Simulation summary

Eu1 P2 Rh2 (I4/mmm), V_P^0, P-rich
functional: r2SCAN
formation energy: 2.08 eV

In8 La2 Rh1 (P4/mmm), V_In^0, 2e site (0, 0.5, 0.5), under In-rich conditions
functional: r2SCAN
formation energy: 1.09 eV

Au4 Ti1 (I4/m), V_Au^0, Au-rich
functional: r2SCAN
formation energy: 0.73 eV

alpha-SrCr2O4, V_O^0, 4e site (0.25, 0.58, 0.17), under O-rich conditions
functional: r²SCAN+U
formation energy: 5.57 eV